DFT results

r2SCAN+D3(BJ) gives Hf2Zr2O [P-3m1] a density of electronic states g(E) within roughly 0.2 eV on either side of the Fermi level of 0.680 states/eV per atom.
WC predicts that ScCuGe [P-62m, No. 189] has a density of electronic states g(E) within roughly 0.2 eV on either side of the Fermi level of 0.174 states/eV per atom.
HSE06 gives Ba<sub>3</sub>Ca [I4/mmm, No. 139] (keeping the Ba<sub>3</sub>Sr lattice) a density of electronic states g(E) within roughly 0.2 eV on either side of the Fermi level of 1.322 states/eV per atom and an average electron speed at the Fermi level of 2.310 10⁵ m/s.
TPSS gives TiNi<sub>5</sub>P [P4/mmm, No. 123] a density of electronic states g(E) within roughly 0.2 eV on either side of the Fermi level of 0.520 states/eV per atom.
r2SCAN+SOC gives Mg<sub>2</sub>YIr<sub>2</sub> [I4/mmm, No. 139] a density of electronic states g(E) within roughly 0.2 eV on either side of the Fermi level of 0.425 states/eV per atom.
optB88-vdW predicts that Pd<sub>5</sub>In [P-62m, No. 189] (keeping the Ag<sub>5</sub>In lattice) has a density of electronic states g(E) within roughly 0.2 eV on either side of the Fermi level of 1.026 states/eV per atom.
r²SCAN predicts that HfTa<sub>2</sub>W<sub>3</sub> [Amm2, No. 38] has a density of electronic states g(E) within roughly 0.2 eV on either side of the Fermi level of 0.834 states/eV per atom, an isotropically averaged Drude plasma energy of 6.367 eV and a (ρλ)_avg over directions of 7.285 10⁻¹⁶ Ω m².
r2SCAN+rVV10 gives MnSe2 [P-3m1] (on the lattice of MnS2) a density of electronic states g(E) within roughly 0.2 eV on either side of the Fermi level of 0.354 states/eV per atom, an average electron speed at the Fermi level of 4.736 10⁵ m/s, a spin polarization near E<sub>F</sub> of 57.96 % and a largest on-site spin moment of 3.234 Bohr magnetons. As measured, unstrained MnSe2 (pyrite, Pa-3) has an ordered moment of 5 μB (for Mn).
LDA gives InGa<sub>2</sub> [R-3m, No. 166] a density of electronic states g(E) within roughly 0.2 eV on either side of the Fermi level of 0.386 states/eV per atom and an average electron speed at the Fermi level of 11.03 10⁵ m/s.
HSE06 gives rock-salt HfN (+1.6% strain along [111], no Poisson relaxation) a density of electronic states g(E) within roughly 0.2 eV on either side of the Fermi level of 0.267 states/eV per atom, an average electron speed at the Fermi level of 12.16 10⁵ m/s, a strain energy E<sub>s</sub> of 3.695 meV/atom and a longitudinal stress in uniaxial tension (+) or compression (−) of 6.624 GPa.
revTPSS predicts that ScInBiO2 [I4mm] (-2.4% biaxial strain in the (001) plane) has a density of electronic states g(E) within roughly 0.2 eV on either side of the Fermi level of 0.192 states/eV per atom.
MS2 predicts that CoAuIn<sub>3</sub> [P3m1, No. 156] (at a pressure of 9 GPa) has a density of electronic states g(E) within roughly 0.2 eV on either side of the Fermi level of 0.300 states/eV per atom.
PBEsol gives Ga4PSb3 [R3m] a density of electronic states g(E) within roughly 0.2 eV on either side of the Fermi level of 0.045 states/eV per atom.
rVV10 gives TiTaPd<sub>2</sub>Si<sub>2</sub> [Amm2, No. 38] (keeping the TiTaNi<sub>2</sub>Si<sub>2</sub> lattice) a density of electronic states g(E) within roughly 0.2 eV on either side of the Fermi level of 0.610 states/eV per atom.
HISS predicts that Sc<sub>2</sub>IrNi<sub>3</sub> [R-3m, No. 166] has a density of electronic states g(E) within roughly 0.2 eV on either side of the Fermi level of 0.503 states/eV per atom.
r²SCAN predicts that Pd<sub>3</sub>HfSe<sub>5</sub> [R3, No. 146] has a density of electronic states g(E) within roughly 0.2 eV on either side of the Fermi level of 0.258 states/eV per atom, a Hill shear modulus of 29.89 GPa, a Young's modulus (Voigt–Reuss–Hill average) of 80.16 GPa, an elastic constant C<sub>11</sub> of 139.3 GPa, an elastic constant C<sub>12</sub> of 67.69 GPa and an elastic constant C<sub>13</sub> of 70.28 GPa.